Computed values

r2SCAN+rVV10 gives tetragonal Ca<sub>3</sub>Sn<sub>2</sub>Se<sub>2</sub>S<sub>3</sub> in #139 an atomic volume of 24.7 A^3/atom.